{"compound": "chalcopyrite-type ZnGeP2", "system": "(116)-oriented surface", "method": "r2SCAN meta-GGA", "surface energy per unit area [J/m^2]": 1.0}
{"compound": "Ho5NiPb3", "space_group": "P63/mcm", "method": "r2SCAN meta-GGA", "V/N [Å³ per atom]": 26}
{"compound": "Ti5CN4", "space_group": "R-3m", "method": "r2SCAN meta-GGA", "line resistivity at 8 nm linewidth and 300 K (square cross-section, r2SCAN with any spin-orbit coupling correction) [micro-ohm cm]": 28.2, "Drude relaxation time at 300 K (r2SCAN, with any spin-orbit correction) [fs]": 6.1, "phonon-limited resistivity at 77 K from the Ziman formula (r2SCAN, including any spin-orbit correction) [micro-ohm cm]": 1.28, "bare plasma frequency from the r2SCAN functional, after any correction for spin-orbit effects [eV]": 6.48, "r2SCAN phonon-limited temperature coefficient of resistivity α at 300 K with any correction for spin-orbit coupling [% per K]": 0.450, "resistivity along the most resistive direction divided by that along the least resistive (r²SCAN, any spin-orbit correction included)": 1.06}
{"compound": "NiFeO(PO4)", "space_group": "Pnma", "method": "Meep, on r2SCAN+U with the gap of HSE06", "ER of the wire-grid polarizer (WGP) at 248 nm [dB]": 7.9, "optical transmission through the wire-grid polarizer (WGP) at 248 nm [%]": 71}